First-principles data

[LDA] Sb4S3Te3 (Cm) (remark: doubtful: it includes the strain energy of another functional's geometry): ΔH_f = -0.19 eV atom⁻¹
[LDA] Bi2Sb2Se3STe2 (Pm, #6): ΔH_f = -0.21 eV atom⁻¹
[MACE-MPA-0 (machine-learned potential)] molybdenum diphosphide (MoP2) (Cmc2_1, #36): ΔH_f = -0.54 eV atom⁻¹
[PBE+D3(BJ)] TaNbWSe5S (Cm): ΔH_f = -0.81 eV atom⁻¹
[r2SCAN+rVV10] Ni2Cu3 intermetallic (C2/m, #12) (remark: doubtful: it includes the strain energy of another functional's geometry): ΔH_f = 0.05 eV atom⁻¹
[MACE-MPA-0 (machine-learned potential)] zirconium titanium silicide ZrTiSi4 (F222, #22): ΔH_f = -0.51 eV atom⁻¹
[GGA-PBE] AlIn3O6 (Cm): ΔH_f = -1.80 eV atom⁻¹
[MACE-MPA-0 (machine-learned potential)] antiperovskite La3InN (Pm-3m): ΔH_f = -0.90 eV atom⁻¹
[PBE+D3] MgHg2Te3 (I-4m2) (remark: doubtful: it includes the strain energy of another functional's geometry): ΔH_f = -0.37 eV atom⁻¹
[LDA] Ge3Si (C2/m, #12) (remark: doubtful: it includes the strain energy of another functional's geometry): ΔH_f = 0.01 eV atom⁻¹
[GGA-PBEsol] TiMo2 intermetallic (Fmmm, #69) (remark: doubtful: it includes the strain energy of another functional's geometry): ΔH_f = -0.07 eV atom⁻¹
[MACE-MPA-0 (machine-learned potential)] SnGeCSi5 (Cm, #8) (remark: doubtful: it relaxed to a cell whose proportions differ from the given one's by over 8%): ΔH_f = 0.25 eV atom⁻¹